Simulation summary

[rSCAN] cubic Laves phase NbCo2, lead-for-niobium substitution (Pb_Nb), 1 in 8 (remark: doubtful: it includes the strain energy of another functional's geometry): substitution energy = 1.41 eV
[r²SCAN] cubic Co3Si [#225]: density of states within about 0.4 eV of the Fermi level = 0.660 states/eV per atom, spin polarisation near the Fermi level = -49.20 %, largest spin moment on one atom = 1.808 μB
[r²SCAN] tetragonal Na2MnSnSe4 [#82], neutral missing sodium atom (V_Na) (site 1 of 2), 32-atom cell, from the pure elements: formation energy = 2.85 eV
[HISS] Ta2Ru2GaAl [Amm2]: density of states within about 0.4 eV of the Fermi level = 0.433 states/eV per atom
[TM] orthorhombic GaAl2B2P5 [#44]: hole mass (harmonic mean over directions) = 0.293 m_e
[SevenNet-l3i5+D3(BJ) (machine-learned potential)] monoclinic Sc4Te5Se [#5]: formation energy = -1.30 eV/atom
[r²SCAN] rhombohedral Pt2AgSn4 [#166], antimony-for-tin substitution (Sb_Sn) (4-fold site), 1 in 16: lattice constant a = 4.417 Å, lattice constant c = 27.68 Å, mean distance from the doped site to its 4 nearest neighbours = 2.714 Å, change in volume per atom = 0.121 %
[r2SCAN+rVV10] cubic RuFeAl2 [#225], lead-for-aluminum substitution (Pb_Al), 1 in 16 (remark: doubtful: the cells may be in different spin or electronic states, so their differences needn't come from the stated change): density of states within about 0.4 eV of the Fermi level = 0.547 states/eV per atom, spin polarisation near the Fermi level = -58.61 %, net spin moment of the cell = 11.77 μB, largest spin moment on one atom = 1.807 μB
[MACE-MPA-0 (machine-learned potential)] trigonal MgSc2SnO6 [#164] (remark: doubtful: it relaxed to a cell whose proportions differ from the given one's by over 8%): volume = 13.4 Å³/atom
[optB88-vdW] D019 Fe3Ga, silver-for-iron substitution (Ag_Fe), 16.7% Ag: density of states within about 0.4 eV of the Fermi level = 0.691 states/eV per atom, spin polarisation near the Fermi level = -34.99 %, net spin moment of the cell = 10.79 μB, largest spin moment on one atom = 2.231 μB
[vdW-DF2] tetragonal MgLaSn6 [#123]: density of states within about 0.4 eV of the Fermi level = 0.460 states/eV per atom
[HSE06+D3(BJ)] monoclinic PbCdBr2I2 [#12], free-standing 2D crystal, 3 layers: electron affinity = 3.51 eV
[HSE06] hexagonal CaZnOS [#186], (11-20) surface plane, 5.6 Å film: surface energy = 0.78 J/m2
[r²SCAN] tetragonal Ti4MoN4 [#87], (100) surface plane, 9.9 Å film: mean distance to the nearest neighbour = 2.016 Å, distance between the film's outermost nuclei = 9.336 Å, shortest distance between two atoms = 1.924 Å
[GGA-PBEsol] monoclinic Ga4P3As [#6], aluminum-for-gallium substitution (Al_Ga) (site 1 of 4), 1 in 16: substitution energy = -0.07 eV
[HSE06] trigonal W2SSe3 [#156]: calculated widest gap near the Fermi level = 1.106 eV, calculated gap between filled and empty levels = 1.106 eV